First-principles data

Ge2NCl in Pmn21 by rev-vdW-DF2 -> m_e* 0.41 m₀
3R-MoS2 in R3m, sheet, 3 layers by non-SCC DFTB+LJ (tight binding) -> m_e* 0.60 m₀
monoclinic Ge₂Hf₃SiN₈ in Pm by LAK -> m_e* 0.48 m₀
hexagonal BN in P6̄m2, atomically thin sheet, 1 monolayer by rev-vdW-DF2 (remark: doubtful: two programs disagree under rev-vdW-DF2) -> m_e* 0.95 m₀
orthorhombic HfZrSnGeO₈ in Pmmm by PBEsol -> m_e* 0.34 m₀
orthorhombic Cu₃TaS₂Te₂ in Cmm2 by LDA -> m_e* 0.92 m₀
tetragonal MoWO₆ in P4mm by r2SCAN (remark: doubtful) -> m_e* 0.25 m₀
monoclinic SnPtS₂Se₂ in P2/m, atomically thin sheet, 1 monolayer by GLLB-SC -> m_e* 0.49 m₀
hexagonal WS₂ in P6₃/mmc, atomically thin sheet, 4 layers thick by PBE -> m_e* 0.55 m₀
rhombohedral Al₅P₃As₂ in R3m by PBE -> m_e* 0.33 m₀
ε-InSe, atomically thin sheet, 3 layers thick by optB88-vdW -> m_e* 0.14 m₀
Cd3ZnTe2Se2 in Cmm2 by PBEsol -> m_e* 0.06 m₀